Computed values

With r2SCAN+SOC, we obtain for PaC2 (I4/mmm) a density of states within about 0.2 eV of the Fermi level of 0.757 states/eV per atom and a mean Fermi velocity of 3.896 10⁵ m/s.
With LDA, we obtain for a (110) film of KHg2 (thickness t ≈ 9 Å) (remark: doubtful) a density of states within about 0.2 eV of the Fermi level of 0.384 states/eV per atom.